formula; case; functional; remark; result
Si(110), with one H on each top Si atom; "etch step (*Si)(*SiH)SiF2 + HF(g) + H2O(g) → (*Si)SiF3 + *SiH2 + H2O(g) (HF breaking the Si-Si chain bond, with H2O as the proton's relay; once the site has reacted with 1 HF), 1.25 nm² cell"; HSE06-D3(BJ)//r2SCAN+rVV10; its k-points omit Γ, so the gap may be too wide; "calculated initial thin-slab band gap including surface states 2.49 eV; slab valence band maximum (VBM) including surface states, relative to vacuum, before reaction -5.75 eV; vacuum-referenced lowest unoccupied eigenvalue of the slab prior to the step -3.26 eV; calculated thin-slab bandgap (transition state, surface states included) 2.29 eV; calculated HOMO–LUMO gap of the thin slab after the step (including surface states, any gaseous product removed) 2.45 eV; vacuum-aligned highest occupied level of the product slab, free of gaseous products -5.90 eV"
(101) face of α-cristobalite (SiO2) bearing 4.9 single silanols (≡Si–OH) per square nanometre; "reaction O-SiHCl2* + H → O-SiHCl* + HCl (ligand's removal by a hydrogen atom; following O-H* + SiHCl3 → O-SiHCl2* + HCl; the grafted Si is bonded to one O of the surface), 1.63 nm² cell"; HSE06-D3(BJ)//r2SCAN+rVV10; -; "calculated band gap of the thin slab before the reaction step (surface states included) 7.79 eV; highest occupied orbital energy E_HOMO of the unreacted slab (vacuum level at zero) -9.00 eV; lowest unoccupied eigenvalue of the slab prior to the step (E_vac = 0) -1.21 eV; calculated electronic gap of the thin slab model with its surface states in the TS structure 2.53 eV; calculated post-reaction bandgap of the thin slab with surface states included and any volatile product desorbed 3.05 eV; vacuum-aligned highest occupied eigenvalue of the slab in the final state without any gas-phase product -6.19 eV"